First-principles data

Crystal; Symmetry; Theory; Formation energy [eV/atom]; experimental value
PtLa; Cmcm, orthorhombic; r2SCAN; -1.28; formation enthalpy = -199 kJ/mol (298 K, high temperature calorimetry)
Al5Si; P-62m, hexagonal; r2SCAN; 0.13; -